crystal & case & theory & remark & result \\
\hline
surface reaction Mo(NH$_{3}$)Br(ads) → MoBr(ads) + NH$_{3}$(ads) on Mo/N-terminated β-Mo$_{2}$N(001) & - & harmonic transition-state theory on RPBE//rev-vdW-DF2 & the program warned about an electronic state & log10 of the backward rate constant in s⁻¹ (300 °C, per site at unit coverages) 7.3 \\
the reaction RhO(hfac)* → Rh(hfac)* + O* on Rh(100) & hfac: hexafluoroacetylacetonate & harmonic transition-state theory on r²SCAN+rVV10//rev-vdW-DF2 & the same calculation in rev-vdW-DF2 missed its lab check on barriers; a bond is so stretched that an adsorbate may be little more than its pieces & log10 of the backward rate constant in s⁻¹ (300 °C, per site at unit coverages) 9.2 \\
I2* dissociation into 2 I* on the Co/Si-terminated CoSi$_{2}$(110) surface & - & harmonic transition-state theory on r²SCAN+rVV10//rev-vdW-DF2 & the same calculation in rev-vdW-DF2 missed its lab check on barriers; no saddle, as the path falls straight to the products; a reactant or product has no intact minimum & log10 of the backward rate constant in s⁻¹ (300 °C, per site at unit coverages) -6.5 \\
the reaction N2H4* + F* → NH2NH* + HF* on Pt(111) & - & harmonic transition-state theory on optB88-vdW//rev-vdW-DF2 & the same calculation in rev-vdW-DF2 missed its lab check on barriers & log10 of the backward rate constant in s⁻¹ (300 °C, per site at unit coverages) 8.2 \\
reaction Si2H6* + F* → SiH3SiH2* + HF* on Si-terminated PtSi(011) (axes b < a < c) precovered with 5.1 F per nm² & simulation cell of 1.58 nm² in the surface plane & harmonic transition-state theory on optB88-vdW//rev-vdW-DF2 & the same calculation in rev-vdW-DF2 missed its lab check on clean surfaces' barriers; the surface itself rearranges; only an estimate, as no saddle converged & log10 of the backward rate constant in s⁻¹ (300 °C, per site at unit coverages) 1.8 \\
the reaction Ru(CH3C(CH2)CC(CH2)CH3)(dmpd)* → Ru(dmpd)* + CH3C(CH2)CC(CH2)CH3* on Ru(10-11) & dmpd: 2,4-dimethylpentadienyl & harmonic transition-state theory on optB88-vdW//rev-vdW-DF2 & the same calculation in rev-vdW-DF2 missed its lab check on barriers & log10 of the backward rate constant in s⁻¹ (300 °C, per site at unit coverages) 1.4 \\
the reaction SiCl3OC(CH3)(CHC(CH3)(O))* → acac* + SiCl3* on Sc/Si-terminated ScSi(010) (axes c < a < b) & acac: acetylacetonate & harmonic transition-state theory on rev-vdW-DF2 & this method missed its lab check on barriers; the path may rise further; it probably has a faster way to split; only an estimate, as no saddle converged & log10 of the backward rate constant in s⁻¹ (300 °C, per site at unit coverages) -4.6; log10 of the reaction probability per collision from the gas (300 °C) 0.0 \\
the reaction N2O* → N2* + O* on Ir(111) precovered with 7.8 CO per nm² & 1.03 nm² cell & harmonic transition-state theory on rev-vdW-DF2 & this method missed its lab check on clean surfaces' barriers & log10 of the backward rate constant in s⁻¹ (300 °C, per site at unit coverages) -5.2; log10 of the reaction probability per collision from the gas (300 °C, if the layer doesn't block it) -2.2 \\
transfer of the Cp ring from adsorbed Al(CH$_{3}$CH(CH$_{2}$)CH$_{3}$)2(Cp) to the Al-terminated Ni$_{2}$Al$_{3}$(10$\bar{1}$1) surface, leaving Al(CH$_{3}$CH(CH$_{2}$)CH$_{3}$)2* & - & harmonic transition-state theory on rev-vdW-DF2 & this method missed its lab check on barriers & log10 of the backward rate constant in s⁻¹ (300 °C, per site at unit coverages) 4.9; log10 of the reaction probability per collision from the gas (300 °C) 0.0 \\
the reaction SiH3Cl* → SiH3* + Cl* on Si-terminated Mo3Si(110) precovered with 3.7 PF3 per nm² & 1.35 nm² cell & harmonic transition-state theory on RPBE//rev-vdW-DF2 & the layer rearranges into a higher form than its reference, and a lower one may exist & log10 of the backward rate constant in s⁻¹ (300 °C, per site at unit coverages) 7.8; log10 of the reaction probability per collision from the gas (300 °C, if the layer doesn't block it) -11.2 \\
bond scission of adsorbed Zn(C$_{2}$H$_{5}$)$_{2}$Cl that gives Zn(C$_{2}$H$_{5}$)$_{2}$* and Cl* on tungsten (110) & - & harmonic transition-state theory on rev-vdW-DF2 & this method missed its lab check on barriers; no saddle, as the path falls straight to the products & log10 of the backward rate constant in s⁻¹ (300 °C, per site at unit coverages) -1.0 \\
SiHCl$_{3}$(a) → SiHCl$_{2}$(a) + Cl(a) on Si-terminated t-MoSi$_{2}$(112) predosed to a coverage of 6.5 Br atoms/nm² & simulation cell of 1.24 nm² in the surface plane & harmonic transition-state theory on r²SCAN+rVV10//rev-vdW-DF2 & the same calculation in rev-vdW-DF2 missed its lab check on clean surfaces' barriers; the surface itself rearranges; the layer rearranges into a higher form than its reference, and a lower one may exist; the layer has a lower arrangement that the search missed; the barrier may be too high, as the path starts above the reactants' lowest state; counts from the reactant's rearranged layer; the top may be too high, as its layer is in a higher form than the reactant's & log10 of the backward rate constant in s⁻¹ (300 °C, per site at unit coverages) -7.4 \\
*H$_{2}$O → *OH + *H on (CH$_{3}$)$_{3}$CN*-precovered Mo(321), 3.0 (CH$_{3}$)$_{3}$CN* nm⁻² & simulation cell of 1.67 nm² in the surface plane & harmonic transition-state theory on rev-vdW-DF2 & this method missed its lab check on clean surfaces' barriers; the layer has a lower arrangement that the search missed; counts from the reactant's rearranged layer; the top may be too high, as its layer is in a higher form than the reactant's; the search may have missed a lower arrangement of the layer & log10 of the backward rate constant in s⁻¹ (300 °C, per site at unit coverages) -4.3 \\
C$_{2}$H$_{6}$* → C$_{2}$H$_{5}$* + H* on η2-CuAl(001) (Al/Cu-terminated, axis convention b < c < a) & - & harmonic transition-state theory on RPBE//rev-vdW-DF2 & - & log10 of the backward rate constant in s⁻¹ (300 °C, per site at unit coverages) 0.7; log10 of the reaction probability per collision from the gas (300 °C) -16.0 \\
dissociation of adsorbed Si$_{3}$H$_{8}$ into adsorbed SiH$_{3}$SiH$_{2}$ and SiH$_{3}$ on the Co/Si-terminated CoSi(100) surface bearing 1.9 cyclopentadienyl (Cp) per nm² & simulation cell of 1.56 nm² in the surface plane & harmonic transition-state theory on RPBE//rev-vdW-DF2 & - & log10 of the backward rate constant in s⁻¹ (300 °C, per site at unit coverages) 2.2; log10 of the reaction probability per collision from the gas (300 °C, if the layer doesn't block it) 0.0 \\
WOF(a) → WF(a) + O(a) on Si-terminated t-WSi$_{2}$(112) predosed to a coverage of 9.6 F atoms/nm² & simulation cell of 1.24 nm² in the surface plane & harmonic transition-state theory on r²SCAN+rVV10//rev-vdW-DF2 & the same calculation in rev-vdW-DF2 missed its lab check on clean surfaces' barriers; the surface itself rearranges; the barrier may be too high, as the path starts above the reactants' lowest state; may include a further rebuilding of the surface & log10 of the backward rate constant in s⁻¹ (300 °C, per site at unit coverages) -2.5 \\